formula; space group; system; theory; remark; result
wurtzite GaN; P63mc; Ca on Ga's site next to Mn on Ga's site, charge 0, spin 3/2, about Cs symmetry, nucleus: Mn with 4 N at 1.77 to 1.93 Å, part of the defect and with the most spin; DD-PBE0 on HSE06 geometries; not checked against measurements; nuclear quadrupole coupling constant of ⁵⁵Mn 71.7 MHz
rutile SnO2; P42/mnm; Mn on Sn's site, charge -1, spin 2, about C2h symmetry, nucleus: Mn with 6 O at 1.95 to 2.12 Å, part of the defect and with the most spin; HSE06; not checked against measurements; "nuclear quadrupole coupling constant of ⁵⁵Mn 67.3 MHz; electric field gradient asymmetry parameter 0.67"
hafnium zirconium oxide HfZrO₄; Pc; substitutional manganese on the hafnium site, polar orthorhombic phase, Hf and Zr in alternate (001) planes, charge 0, spin 3/2, about C1 symmetry, nucleus: Mn with 6 O at 1.85 to 2.06 Å, part of the defect and with the most spin; HSE06; not checked against measurements; "nuclear quadrupole coupling constant of ⁵⁵Mn 10.0 MHz; electric field gradient asymmetry parameter 0.83"